DFT results

When the (110) facet of CsPb26Se26Br [Fm-3m, No. 225] is calculated with r2SCAN, the surface energy is 0.3 J m⁻². We ran HSE06, as a correction to r²SCAN+rVV10 on the (010) facet of GaTi2VO8 [Pc, No. 7] and found that its HSE06 ionization potential is 9.31 eV. When a neutral Se vacancy in Ba2Mg2As2Se [R-3m] is calculated with r2SCAN, the change in net magnetic moment per vacancy is 0.92 μ_B. We ran r2SCAN on La3ThTi2V2O12 [P1, No. 1] and found that its K0 is 167 GPa. We ran r²SCAN+rVV10 on CdSiAsP [I212121, No. 24] and found that its shear modulus G is 38 GPa and its E-modulus is 98 GPa. We ran r2SCAN on Sr2CuAsTe [P63/mmc, No. 194] and found that its net spin moment is 0.0 μ_B/atom. We ran r²SCAN+rVV10 on RuIn15Sb16 [I-4m2, No. 119] and found that its cell volume per atom is 34 Å³/atom. We ran r2SCAN on the (0001) facet of CaHf2ZrN4 [R-3m, No. 166] and found that its surface energy is 1.9 J m⁻². We ran r2SCAN on RbTiO3 [P-1, No. 2] and found that its density is 3.82 g/cm^3, its E_compound − E_competing phases is 47 meV per atom and its crystal binding energy relative to isolated atoms is 5.36 eV per atom. When the (102) surface of Ca2MgScAlSiO8 [P21/m] is calculated with r2SCAN, the surface energy is 1.5 J m⁻². We ran r2SCAN on Ba8Zr3Ta4O24 [P-3m1] and found that its K0 is 138 GPa. When Ac3AsS2 [I4/mmm] is calculated with r2SCAN, the shear modulus G is 39 GPa and the E-modulus is 99 GPa. We ran PBEsol on MgWO4 [C2] and found that its formation enthalpy is -2.4 eV per atom. Experiment gives MgWO4 (P2/c) a formation enthalpy of -345.2 kcal/mol (298 K). When Mg2Cd2TeSe3 [C2] is calculated with an optimally tuned hybrid (PBE-based), the tuned SR EXX fraction is 40.7 % and the spread of the Wannier function used for tuning is 2.94 Å². We ran r²SCAN+rVV10 on HgZnBeTe3 [C2221, No. 20] and found that its cell volume per atom is 28 Å³/atom. When the (10-10) facet of wurtzite aluminum arsenide (slab: large) is calculated with the study of adsorption in HSE06+D4 (starting from r²SCAN's structures), the ΔE_ads(CO) at the HSE06-D4 level is -0.62 eV.